First-principles data

With HSE06 ΔSCF on r2SCAN+rVV10 geometries, we obtain for a surface Al atom (bonded to 3 O, and to F of the adsorbate; 0.4 Å above the adsorbate-free surface's top heavy atom) beside reacted SF4 (split into F3S (on O) and F (on Al)) on clean (0001) face of Al2O3 in the alpha phase (areal coverage of 0.73 per square nanometer) (remark: its lab check passed, but had no case like this; other products may be lower) a core-level Al 2p3/2 binding-energy shift (relative to the substrate's own line) of -0.60 eV.